DFT results

Within DFT-r2SCAN, arsenic replacing nitrogen paired with the gallium self-interstitial (As_N–Gaᵢ) in GaN (charge +1) is found to have a Bader effective charge of an individual Ga atom at a distance of 3.3 Å from the defect center of 1.62 e, a Bader effective charge of an individual Ga atom at a distance of 3.5 Å from the defect center of 1.47 e, a Bader effective charge of an individual N atom at a distance of 3.5 Å from the defect center of -1.62 e, an avg. Bader charge (2 Ga sites, 3.7 Å from defect center) of 1.62 e, a Bader effective charge of an individual N atom at a distance of 3.9 Å from the defect center of -1.60 e and a Bader effective charge of an individual N atom at a distance of 4.1 Å from the defect center of -1.61 e.
Within DFT-r2SCAN, oxygen replacing arsenic paired with silicon replacing gallium (O_As–Si_Ga) in AsGa (charge 0) is found to have a Bader effective charge of an individual Ga atom at a distance of 4.2 Å from the defect center of 0.66 e, a Bader effective charge of an individual As atom at a distance of 4.5 Å from the defect center of -0.67 e, a Bader effective charge of an individual Ga atom at a distance of 5.3 Å from the defect center of 0.67 e and a Bader effective charge of an individual Ga atom at a distance of 5.9 Å from the defect center of 0.65 e.
Ir on Ga's site in InGaZnO4 (space group P2/m) (Ga and Zn ordered in rows, charge +2, atom: Ga with 5 O at 1.86 to 2.39 Å, 3.2 Å from the defect) was studied in DFT-r2SCAN, where its net Bader charge on Ga in the ground state equals 1.90 e and its shift in the QTAIM atomic charge of Ga from its value in the defect-free crystal equals -0.03 e.
C on O's site in β-Ga2O3 (space group C2/m) (charge -2, on the O site with 4 Ga at 1.87 to 2.07 Å) was studied in DFT-r2SCAN, where its net Bader charge of one gallium atom located 1.9 Å from the center of the defect, for the lower-valued of 2 kinds of site there equals 1.65 e, its Bader charge on a single Ga atom at 1.9 Å from the defect centre, the higher of 2 distinct values there equals 1.76 e, its avg. Bader charge (2 Ga sites, 2.0 Å from defect center) equals 1.79 e, its Bader effective charge of an individual O atom at a distance of 2.7 Å from the defect center equals -1.31 e, its avg. Bader charge (2 O sites, 2.8 Å from defect center) equals -1.32 e and its avg. Bader charge (4 O sites, 3.0 Å from defect center) equals -1.31 e.